Compound; Symmetry; System; Theory; Remark; Result
bare wurtzite ZnO(10-10) surface; -; "surface Zn atom (bonded to 3 O, and to N of the adsorbate; 0.1 Å below the adsorbate-free surface's top heavy atom; one of 2 alike) beside the adsorbed product of the step Sn(NMe2)4 → Sn(NMe2)3* + NMe2*, coverage 0.75 per nm²"; HSE06 ΔSCF on r2SCAN+rVV10 geometries; "its lab check passed, but had no case like this; the product may have lower forms"; XPS chemical shift of Zn 2p3/2 from the substrate component 0.60 eV
amorphous indium gallium zinc oxide with an atomic ratio of In:Ga:Zn = 3:1:2; -; "In atom (bonded to 6 O; to 5 O without the defect; 3.61 Å from the defect) at an O vacancy (charge +2; the missing O was bonded to 1 In, 1 Ga and 1 Zn; nearest metals Zn at 1.8 Å, Ga at 2.0 Å, In at 2.6 Å, In at 3.3 Å and In at 3.4 Å)"; LAK on r2SCAN geometries; "such values missed their lab check, which had only other elements; a learned potential made the glass; the structure isn't a minimum in HSE06"; ¹¹⁵In quadrupolar coupling constant C_Q -249 MHz
Si:Ti (Fd-3m, [Ti] = 3.9×10²⁰ cm⁻³, 0.781% of Si sites); -; periodic array of neutral dopants, at the undoped r2SCAN lattice, no spin-orbit coupling; TASK on r2SCAN geometries; not checked against measurements; "valence-band shift ΔEv relative to the undoped crystal, aligned at the host cores -0.051 eV; unfolded weight at the valence band edge Ev 95 %; atom-projected weight of Ti at the valence band edge EV 5.8 %; conduction-band shift ΔEc relative to the undoped crystal, aligned at the host cores -0.088 eV; unfolded spectral weight of the conduction band minimum 60 %; Ti contribution to the conduction band minimum 48 %"
BP (space group F-43m) doped with Ge to 2.7×10²¹ cm⁻³ (6.25% substitution of P); -; periodic array of neutral dopants, at the undoped r2SCAN lattice, no spin-orbit coupling; HSE06 on r2SCAN geometries; this method missed its lab check; theoretical dopant-induced band-gap change ΔEg between host-derived band edges -0.266 eV
transition state for the gas-phase protolysis reaction Sn(CH3)2F2 + HF → Sn(CH3)F3 + CH4; -; singlet path; ωB97X-D3(BJ); -; "breaking Sn–C bond length 2.31 Å; Sn–C Mayer BO (bond being broken) 0.66; breaking H–F bond length 1.23 Å; H–F Mayer BO (bond being broken) 0.37; incipient Sn–F bond distance 2.18 Å; Sn–F Mayer bond order (forming bond) 0.40"
gaseous NbF5(PMe3); -; name: pentafluoro(trimethylphosphine)niobium; ωB97X-D3(BJ); -; "net Hirshfeld charge on the Nb atom 0.96 e; minimum Hirshfeld atomic charge q(F) -0.26 e; most positive Hirshfeld charge on a single F atom -0.25 e; sum of Hirshfeld atomic charges over the trimethylphosphine ligand 0.34 e"
Si2H6* dissociation to 2 SiH3* on the Si-terminated (112) surface of tetragonal WSi2 with 12.9 O adatoms per nm²; -; 1.24 nm² cell; rev-vdW-DF2; "this method missed its lab check on clean surfaces' barriers; the surface itself rearranges; may include a further rebuilding of the surface; only an estimate, as no saddle converged; it binds differently on the clean surface"; ETS(covered) − ETS(clean), both relative to the gas phase 2.28 eV
α-cristobalite SiO2(101) with 4.9 single silanols per nm²; -; band of the O-H stretch of hydrogen-bonded OH bonded to Hf and Si (one mode per cell) at the reacting site before the step O-HfCl3* + H → O-HfCl2* + HCl (earlier: HfCl4 binds at O-H and loses Cl as HCl), 1.6 nm² cell; r2SCAN+rVV10; -; "average length of the bonds undergoing the stretching vibration 0.978 Å; Cartesian interatomic force constant along the bond 42.9 eV/Å²; H···O H-bond distance 2.15 Å"
V_OH defect (one H inside an O vacancy) in a-In-W-Zn-O with In:W:Zn = 3:1:2; -; charge 0, with H bonded to Zn at 1.60 Å, Zn at 2.01 Å, and 2.58 Å from the nearest O; r²SCAN; a learned potential made the glass; QTAIM charge of H -0.41 e
amorphous indium gallium zinc oxide with an atomic ratio of In:Ga:Zn = 2:1:2; -; "O atom (of a hydroxyl; neighbours Zn at 1.94 Å (which has 4 O), In at 2.06 Å (5 O); H at 0.987 Å; 0.99 Å from the defect) at interstitial H (charge +1; as a hydroxyl; nearest metals Zn at 2.5 Å, In at 2.7 Å, Zn at 2.7 Å, In at 2.8 Å and In at 3.5 Å)"; r2SCAN with a full core hole; "such values missed their lab check; a learned potential made the glass; includes a lasting rearrangement of the glass"; "O K-edge NEXAFS onset shift referenced to the same atom without the defect 2.03 eV; change in oxygen K-edge X-ray absorption centroid energy from that of the same atom without the defect 1.09 eV"
GaAs (F-43m) with F on 6.25% of the As sites (1.4×10²¹ cm⁻³); -; periodic array of neutral dopants, at the undoped r2SCAN lattice, site symmetry mm2; r²SCAN; "not checked against measurements; the host is distorted throughout the cell"; "average distance from F to its nearest neighbors 2.535 Å; shortest F nearest-neighbor distance 2.022 Å; longest bond length around F 3.049 Å; deviation of the fluorine position from the ideal site 1.18 Å; mean NN distance dNN of the replaced atom (undoped host) 2.454 Å; theoretical band gap change due to dopant-induced lattice strain alone 0.139 eV"
Al8 As7 Sb1; #216; phosphorus dopant on an antimony site, an ordered alloy; r2SCAN with HSE06 band edges; -; only stable charge state q 0.00 e
tetragonal barium titanate; #99; calcium dopant on a titanium site; r2SCAN with HSE06 band edges + a polaron self-interaction correction; "the perfect host is probably unstable at 0 K; a charge may not be stable; such peaks were too low in GaN"; PL peak position for radiative electron capture by the -1 charge state 1.92 eV
amorphous InGaZnO4 with 6.9 × 10¹⁴ OH groups/cm²; -; reaction OH* + EtOH → OEt* + H2O (surface group's replacement), 1.16 nm² cell; transition-state theory on HSE06-D3(BJ)//r2SCAN+rVV10; "not checked against measurements; one patch of a glass that a learned potential made; the barrier may be largely the molecule's release from another site; the products lie above the transition state"; "decadic logarithm of the rate of passage over the barrier (s⁻¹ per empty site) starting from gas at 1 Torr and 100 °C 3.3; decadic logarithm of the rate of passage over the barrier (s⁻¹ per empty site) starting from gas at 1 Torr and 200 °C 2.6; decadic logarithm of the rate of passage over the barrier (s⁻¹ per empty site) starting from gas at 1 Torr and 300 °C 2.1; decadic logarithm of the rate of passage over the barrier (s⁻¹ per empty site) starting from gas at 1 Torr and 400 °C 1.9; log10(k/s⁻¹) from the adsorbed state at 100 °C 3.6; log10(k/s⁻¹) from the adsorbed state at 200 °C 5.6"
fluorinated monoclinic HfO2(-111), with 18.3 F per nm², then modified (O replaced by 2 F: 2.3 per nm²); -; recoil ejection of HfF4 from the surface, kick along the outward normal to the group HfF4 as a whole with ligands that it shared with its neighbours, which has 3 Hf-F and 2 F-Hf bonds to the surface and whose Hf lies 1.52 Å below the highest atom, 1.31 nm² cell at 0 K; r2SCAN+rVV10 on r2SCAN geometries; not checked against measurements; frozen-geometry removal energy E_rem of neutral HfF4 10.98 eV
polar Pca2₁ Hf0.5Zr0.5O2 with cation-site fractions of 12.5% La and 6.25% W; -; stress-free, one quasi-random Hf13Zr13La4W2O64 cell, lowest unconstrained path found for polarization reversal in 32 formula units; HSE06 on r2SCAN+rVV10 geometries; "not checked against measurements; the path passes a structure below both polar states"; polarization reversal barrier 2.0 meV per formula unit